Calculated properties

According to r2SCAN meta-GGA, tetragonal tantalum platinum silicide TaPt$_{5}$Si (P4/mmm) has a total magnetic moment per atom of 0.0 μB/atom.

At the r2SCAN+U level, monoclinic LiSr$_{8}$Cu$_{3}$(AsO$_{4}$)$_{7}$(SO$_{4}$) (Pm) shows an average volume per atom of 15 Å³ per atom.

At the r2SCAN+rVV10 level, hexagonal ordered PdTe$_{1.5}$S$_{0.5}$ (P6$_{3}$/mmc) shows a shear modulus of 24 GPa and a modulus of elasticity in tension of 65 GPa.

According to r2SCAN meta-GGA, a (210)-oriented surface of tetragonal Ta$_{2}$Os$_{4}$IrGeB$_{2}$ (P4/mbm) has a surface formation energy of 2.9 J m-2.

According to r2SCAN+rVV10, triclinic Ba$_{7}$SrBi$_{4}$Rh$_{3}$IrO$_{20}$ (P1) has a crystallographic density D$_{x}$ of 7.85 g/cm^3 and a cohesive energy of 5.05 eV per atom.

At the r2SCAN meta-GGA level, the (110) surface of Ba32Ti7SiN32 (P1) (remark: may be polar) shows a surface formation energy of 0.7 J m-2.

At the r2SCAN+rVV10 level, wurtzite-derived MgGeN$_{2}$ shows an average volume per atom of 12 Å³ per atom.

At the r2SCAN+rVV10 level, K6MnSe4 (P63mc) shows a largest site-resolved magnetic moment of 4.29 Bohr magnetons, a saturation magnetization of 0.00 T and a magnetic energy difference ΔE = E$_{other}$ − E$_{FM}$ (lowest-energy other order) of -1 meV per magnetic atom.